Calculated properties

PBEsol gives a V$_{\mathrm{Hg}}^{0}$ center (next to 3 Se and 1 Te) in Hg$_2$Cd$_2$Se$_3$Te (Pm) (32 atoms per supercell, pure elements as reference) a defect formation energy of 1.8 eV.

LAK predicts that In$_2$AlP$_2$As (Cm) has a computed bandgap of 2.0 eV.

PBE+D3(BJ) gives Pt$_2$SnSSe$_5$ (Cm) (remark: doubtful) an electronic density of states near the Fermi level (within about 0.2 eV) of 0.081 states/eV per atom.

PBE+D3(BJ) gives an ultrathin sheet of GaInSe$_2$ (P6$_3$mc) (3L) (remark: doubtful) a harmonic mean of the directional hole effective masses of 1.641 m_0.

PBEsol predicts that AlGaIn4N6 (Cm) has a harmonic mean of the directional hole effective masses of 0.253 m_0, a Voigt–Reuss–Hill shear modulus of 70.62 GPa, an E$_{VRH}$ of 183.8 GPa, a ν$_{VRH}$ of 0.301 and a theoretical Vickers hardness (H$_v$, empirical model) of 10.66 GPa.

PBEsol gives Mo3Al3SiGe2 (C2) an electronic density of states near the Fermi level (within about 0.4 eV) of 0.466 states/eV per atom and an E$_{mix}$ (ref. MoAlGe and MoAlSi, both P3212) of 2.537 meV atom⁻¹.

PET-OMat-S (machine-learned potential) gives InGaAlN3 (P21) (remark: without LO-TO splitting) a maximum zone-center phonon frequency (no LO-TO splitting) of 678 cm^-1.

RPBE gives the (010) surface plane of SnSiO$_4$ (Cmmm) (film thickness 13.0 Å) a conduction band minimum below the vacuum level of 5.7 eV.

MACE-MPA-0+D3(BJ) (machine-learned potential) predicts that Sr4Bi2O (I4/mmm) has a volume of 31 Å^3/atom.

MACE-MPA-0+D3(BJ) (machine-learned potential) predicts that the (11-20) surface plane of CuPt-ordered GaInSb$_2$ (R3m) (film thickness 8.9 Å) has a surface energy γ of 0.6 J/m^2.

LDA gives NbTiO$_4$ (I-4m2) an electronic density of states near the Fermi level (within about 0.2 eV) of 0.687 states/eV per atom, a spin polarization ratio near the Fermi energy of 15.24 % and a largest local spin magnetic moment μ$_{spin}$ of 0.136 μ_B.

r²SCAN predicts that an Al$_{\mathrm{Ga}}$ center in A15 GaNb$_3$ (doped with 12.5% aluminum) has an electronic density of states near the Fermi level (within about 0.4 eV) of 1.185 states/eV per atom.

PBE gives chromium phosphide (P6$_3$/mmc) an electronic density of states near the Fermi level (within about 0.2 eV) of 0.580 states/eV per atom and a Fermi-surface average of v$_F$ of 3.670 10⁵ m/s.

LDA gives a V$_{\mathrm{O}}^{0}$ center (next to 3 Al and 1 Cu) in Al$_4$GaCuO$_8$ (F-43m) (28 atoms per supercell, pure elements as reference) a defect formation energy of 5.5 eV.

PBE gives TiZrSi$_2$ (Pmn2$_1$) a ΔH$_f$ of -0.8 eV per atom.

HSEsol predicts that the (001) surface plane of orthorhombic barium hydride (film thickness 15.5 Å) has a conduction band minimum below the vacuum level of 0.9 eV.